{"formula": "Al3 Pt1 Ti2", "sg": "R-3m", "xc": "DFT-r2SCAN", "density of states within about 0.2 eV of the Fermi level [states/eV per atom]": 0.842}
{"formula": "Al3 As1 Ga1 N3", "sg": "P3m1", "case": "-2.4% biaxial strain in the (0001) plane, other dimensions held", "xc": "DFT (LDA)", "density of states within about 0.2 eV of the Fermi level [states/eV per atom]": 0.204, "mean in-plane stress, positive in tension [GPa]": -8.045}